With r²SCAN+rVV10, we obtain for CrW2Mo2O15 (space group #2) a magnetic moment of 0.00 μ_B/atom.